Calculated properties

Crystal	Symmetry	Functional	DOS(E_F) (with SOC) [per eV per atom]	Cohesive energy with SOC [eV/atom]
Ta5VPt2	P-4m2	r2SCAN meta-GGA	0.83	7.03